| Crystal | Space group | System | Functional | Remark | Result |
|---|---|---|---|---|---|
| amorphous SiO2 with 4.1 OH/nm² | - | reaction O-H* + SiMe3(NEt2) → O-SiMe2(NEt2)* + CH4 (first ligand exchange), 1.45 nm² surface cell | r2SCAN+rVV10 | one patch of a glass that a learned potential made | ZPE(TS) − ZPE(adsorbed state) -0.12 eV; zero-point energy correction to the transition-state energy relative to the separated reactants -0.09 eV; change in zero-point energy on adsorption, before reaction 0.03 eV; zero-point vibrational contribution to the energy of reaction, from isolated reactants to isolated products -0.04 eV |
| clean Rh(100) | - | removal of one surface atom as Rh(g), 1.15 nm² surface cell | rev-vdW-DF2//r2SCAN+rVV10 | not checked against measurements; an upper bound | energy cost of removal at the easiest site found, with any ligands abstracted from the surface 6.83 eV |
| bare Mo(110) | - | surface Mo atom (bonded to H and 10 Mo, and to Si of the adsorbate; level with the adsorbate-free surface's top heavy atom) beside the adsorbed product of the step SiHMe3 → SiMe3* + H*, coverage 0.89 per nm² | PBEsol ΔSCF on r2SCAN+rVV10 geometries | its lab check passed, but had no case like this; the product may have lower forms | binding energy of the Mo 3d5/2 photoemission line (zero at the Fermi level, calibrated using one measured line) 227.69 eV; Mo 3d5/2 relative binding energy (substrate line set to zero) -0.21 eV |
| hexagonal NNb | P-6m2 | vacancy-mediated Si diffusion, Nb-substitutional, in a pair with V_Nb, rich limits at Δμi = 0 or zero vacancy formation energy, whichever is reached first, without other compounds | optB86b-vdW on r2SCAN geometries | the same calculation in r2SCAN missed its lab check; diffusion in real samples may be far faster | Q with thermal equilibrium vacancies (Nb-rich limit) 5.80 eV; Q with thermal equilibrium vacancies (N-rich limit) 3.13 eV |
| cubic NTi | Fm-3m | under uniaxial compression along [100], all other stress components relaxed | r²SCAN | - | compressive true stress σ_true at 0.8% compressive strain 4.88 GPa; compressive true stress σ_true at 2% compressive strain 12.9 GPa; compressive true stress σ_true at 4% compressive strain 28.5 GPa; compressive true stress σ_true at 6% compressive strain 47.9 GPa; compressive true stress σ_true at 8% compressive strain 71.8 GPa; compressive true stress σ_true at 10% compressive strain 100.3 GPa |
| reaction 9 NiSi2(s) + Ni(CH2CHCH2)Cp(g) → 10 NiSi(s) + 8 SiC(s) + 5 H2(g) | - | - | rev-vdW-DF2 | this method missed its lab check, putting depositions too far uphill | ΔE_elec of reaction -7.08 eV; reaction free energy at 200 °C with each gas at 1 bar -9.55 eV; reaction free energy at 300 °C with each gas at 1 bar -9.84 eV; reaction free energy at 400 °C with each gas at 1 bar -10.15 eV |
| polar orthorhombic (Pca21) Hf0.5Zr0.5O2 with Ba on 6.25% of the cation sites and compensating vacancies on 3.12% of the O sites | - | (111) film at -2% biaxial strain, one quasi-random Hf15Zr15Ba2O62 cell | DFT-LDA | not checked against measurements | a lattice parameter 5.201 Å; b 4.953 Å; lattice constant c 5.030 Å |
| the reaction SiH3CH3* → SiH2CH3* + H* on Si-terminated NbSi2(10-12) | - | - | harmonic transition-state theory on r2SCAN+rVV10//rev-vdW-DF2 | the same calculation in rev-vdW-DF2 missed its lab check on barriers | log10 of the forward rate constant in s⁻¹ at 200 °C 13.0; log10 of the forward rate constant in s⁻¹ at 300 °C 13.1; log10 of the forward rate constant in s⁻¹ at 400 °C 13.1; log10(k_rev/s⁻¹) at 300 °C, per site at unit coverages 6.3; reactive sticking coefficient at 300 °C (log10) 0.0 |
| solid Ga(py)Br3 | - | molecular crystal, space group P21/c, Z = 4 in the primitive cell | rev-vdW-DF2 | - | D_calc 2.616 g/cc; length of the unique-axis lattice vector 16.160 Å |
| reaction WF3Cl(g) + e⁻ → WF2Cl⁻(g) + F(g) | - | - | ωB97M-V//ωB97X-D3(BJ) | not checked against measurements; a ground state's spin is unsure | thermodynamic energy threshold E_thr at 0 K 3.83 eV |
| aqueous-phase scission of the tantalum–oxygen bond in TaO(OH)2-OTaO(OH)2 (a molecular model for Ta2O5) by H2SO4 | - | reactants plus 3 explicit H2O, preformed etchant complex conc. 1 M, incoming group attaches to the metal first | PBE0-D3(BJ)/SMD//B3LYP-D4 | this method missed its lab check; in ωB97M-V/SMD it lies below a neighboring minimum, so is no barrier from that side; includes the metal's uptake of water; the metal may hold too few waters; forms with a further bridge, which can be much lower, were left out | relative Gibbs energy of the third transition state (hydrogen transfer, 25 °C, separated reactants = 0) -63.5 kJ/mol |
| amorphous In-Ga-Zn oxide (In:Ga:Zn = 1:3:6) | - | O atom (bonded to 2 Ga and 2 Zn at 1.90 to 2.21 Å), defect-free, quenched sample 4 | r²SCAN | such values missed their lab check; a learned potential made the glass | ¹⁷O quadrupolar coupling constant C_Q 4.19 MHz; electric-field-gradient (EFG) asymmetry η 0.67 |